Computed values

With r²SCAN ΔSCF on r²SCAN+rVV10 geometries, we obtain for a surface O atom (bonded to 2 Ti, and to Mo of the adsorbate; 0.9 Å below the adsorbate-free surface's top heavy atom) beside intact adsorbed MoO2Cl2 on TiO2(001) (anatase, hydroxylated, terminal OH at 4.7 nm⁻²) (surface coverage 0.78 nm⁻²) (remark: its lab check passed, but had no case like this; the real surface's full reconstruction is left out) an O 1s binding energy (referenced to the vacuum level of the adsorbate-free surface, calibrated to one measured line) of 536.47 eV, a ΔBE(O 1s) vs. the substrate peak of 0.82 eV, an initial-state contribution to the O 1s core-level shift relative to the substrate peak of 0.59 eV and a final-state component of the O 1s CLS (referenced to the substrate line) of 0.23 eV.
Calculations on a surface O atom (bonded to 2 Ga, and to Hf of the adsorbate; 1.4 Å below the adsorbate-free surface's top heavy atom) beside the adsorbed product of the step O-Hf(NEtMe)3* + H2O → O-Hf(NEtMe)2(OH)* + HNEtMe (earlier: Hf(NEtMe)4 binds at O-H and loses NEtMe as HNEtMe) on amorphous InGaZnO4 with a surface OH density of 6.9 nm⁻² (surface coverage 0.86 nm⁻²) with r²SCAN ΔSCF on r²SCAN+rVV10 geometries (remark: its lab check passed, but had no case like this; one small patch, and a learned potential made the glass; the surface is metastable, as it has a lower form; the product may have lower forms) yield an O 1s binding energy (referenced to the vacuum level of the adsorbate-free surface, calibrated to one measured line) of 535.04 eV, a ΔBE(O 1s) vs. the substrate peak of 0.50 eV, an initial-state contribution to the O 1s core-level shift relative to the substrate peak of 0.00 eV and a final-state component of the O 1s CLS (referenced to the substrate line) of 0.50 eV.
Calculations on an O atom (in H3O2Si; bonded to O and Si) of the adsorbed product of the step O-SiH3* + H2O2 → O-SiH2(OOH)* + H2 (earlier: SiH3(NiPr2) binds at O-H and loses NiPr2 as HNiPr2) on α-cristobalite SiO2(101) with 4.9 single silanols per nm² (coverage 0.61 per nm²) with PBEsol ΔSCF on r²SCAN+rVV10 geometries (remark: its lab check passed, but had no case like this; the product may have lower forms; less sure, as electrons probably drifted into a level that the hole pulls down) yield an O 1s binding energy (referenced to the vacuum level of the adsorbate-free surface, calibrated to one measured line) of 539.21 eV and a ΔBE(O 1s) vs. the substrate peak of 1.27 eV.
Calculations on a surface O atom (bonded to 3 Zn, and to Zr of the adsorbate; 0.1 Å below the adsorbate-free surface's top heavy atom) beside the adsorbed product of the step Zr(NMe2)4 → Zr(NMe2)3* + NMe2* on clean wurtzite ZnO(10-10) (surface coverage 0.75 nm⁻²) with PBEsol ΔSCF on r²SCAN+rVV10 geometries (remark: its lab check passed, but had no case like this; the product may have lower forms) yield an O 1s binding energy (referenced to the vacuum level of the adsorbate-free surface, calibrated to one measured line) of 535.57 eV and a ΔBE(O 1s) vs. the substrate peak of -0.05 eV.
With r²SCAN ΔSCF on r²SCAN+rVV10 geometries, we obtain for an O atom (in CO; bonded to C) of the adsorbed product of the step W(CO)6 → W(CO)5* + CO* on adsorbate-free Al (111) facet (surface coverage 0.91 nm⁻²) (remark: its lab check passed, but had no case like this; the product may have lower forms) an O 1s BE (vs. EF, one-point calibration to experiment) of 532.68 eV.
Calculations on a surface O atom (bonded to H and 2 Al, and to W of the adsorbate; donating 2 H bonds to O; 0.2 Å above the adsorbate-free surface's top heavy atom) beside the adsorbed product of the step W(CO)6 → W(CO)5* + CO on hydroxylated (0001) surface of α-Al2O3 with a bridging OH density of 15.3 nm⁻² (surface coverage 0.73 nm⁻²) with HSE06 ΔSCF on r²SCAN+rVV10 geometries (remark: its lab check passed, but had no case like this; the product may have lower forms) yield an O 1s binding energy (referenced to the vacuum level of the adsorbate-free surface, calibrated to one measured line) of 535.81 eV and a ΔBE(O 1s) vs. the substrate peak of 1.66 eV.
With PBEsol ΔSCF on r²SCAN+rVV10 geometries, we obtain for an O atom (in C5MoO5; bonded to C; one of 2 alike) of the adsorbed product of the step Mo(CO)6 → Mo(CO)5* + CO* on adsorbate-free Ta (110) facet (surface coverage 0.81 nm⁻²) (remark: its lab check passed, but had no case like this; the product may have lower forms; a charge-transfer final state, so the main line may lie higher) an O 1s BE (vs. EF, one-point calibration to experiment) of 532.33 eV.
Calculations on an O atom (bonded to C, and to Hf of the surface; accepting an H bond from O) of intact adsorbed acetylacetone (enol) on hydroxyl-terminated monoclinic HfO2 (-111) (terminal OH: 2.3 nm⁻², bridging OH: 2.3 nm⁻², H2O: 2.3 nm⁻²) (surface coverage 0.76 nm⁻²) with HSE06 ΔSCF on r²SCAN+rVV10 geometries (remark: its lab check passed, but had no case like this; at best metastable, as a reacted form is lower) yield an O 1s binding energy (referenced to the vacuum level of the adsorbate-free surface, calibrated to one measured line) of 537.40 eV and a ΔBE(O 1s) vs. the substrate peak of 2.67 eV.
Calculations on a surface O atom (bonded to H and Si, and to Ta of the adsorbate; donating an H bond to O; 0.1 Å below the adsorbate-free surface's top heavy atom) beside intact adsorbed TaF5 on OH/H-terminated Si(100)-(2×1) (one of each per dimer, all OH on the same side of the dimer row) (surface coverage 0.85 nm⁻²) with r²SCAN ΔSCF on r²SCAN+rVV10 geometries (remark: its lab check passed, but had no case like this; the surface is metastable, as it has a lower form) yield an O 1s binding energy (referenced to the vacuum level of the adsorbate-free surface, calibrated to one measured line) of 537.57 eV.
Calculations on an O atom (bonded to H and O, and to Zr of the surface; donating an H bond to O) of intact adsorbed H2O2 on clean monoclinic ZrO2(-111) surface (surface coverage 0.75 nm⁻²) with HSE06 ΔSCF on r²SCAN+rVV10 geometries (remark: its lab check passed, but had no case like this; at best metastable, as a reacted form is lower; less sure, as electrons probably drifted into a level that the hole pulls down) yield an O 1s binding energy (referenced to the vacuum level of the adsorbate-free surface, calibrated to one measured line) of 538.56 eV and a ΔBE(O 1s) vs. the substrate peak of 3.38 eV.
With r²SCAN ΔSCF on r²SCAN+rVV10 geometries, we obtain for an O atom (bonded to S, and to Ti of the surface) of intact adsorbed SOCl2 on TiN(100) (clean surface) (surface coverage 0.86 nm⁻²) (remark: its lab check passed, but had no case like this; partly dissociated, with a bond stretched by over 18%; at best metastable, as a reacted form is lower) an O 1s BE (vs. EF, one-point calibration to experiment) of 531.22 eV.
With HSE06 ΔSCF on r²SCAN+rVV10 geometries, we obtain for an O atom (bonded to O, and to N of the surface) of intact adsorbed O3 on GaN(10-10) (clean surface) (surface coverage 1.01 nm⁻²) (remark: its lab check passed, but had no case like this; at best metastable, as a reacted form is lower; less sure, as electrons probably drifted into a level that the hole pulls down) an O 1s binding energy (referenced to the vacuum level of the adsorbate-free surface, calibrated to one measured line) of 538.04 eV.
Calculations on an O atom (bonded to Mo) of intact adsorbed MoO2Cl2 on clean (111) facet of bixbyite-structured Y2O3 (surface coverage 0.52 nm⁻²) with r²SCAN ΔSCF on r²SCAN+rVV10 geometries (remark: its lab check passed, but had no case like this; partly dissociated, with a bond stretched by over 18%; at best metastable, as a reacted form is lower; less sure, as electrons probably drifted into a level that the hole pulls down) yield an O 1s binding energy (referenced to the vacuum level of the adsorbate-free surface, calibrated to one measured line) of 536.11 eV, a ΔBE(O 1s) vs. the substrate peak of 2.30 eV and a final-state component of the O 1s CLS (referenced to the substrate line) of -0.22 eV.
With r²SCAN ΔSCF on r²SCAN+rVV10 geometries, we obtain for an O atom (bonded to H and S) of intact adsorbed MeSO3H on adsorbate-free W (110) facet (surface coverage 0.88 nm⁻²) (remark: its lab check passed, but had no case like this; at best metastable, as a reacted form is lower) an O 1s BE (vs. EF, one-point calibration to experiment) of 533.21 eV.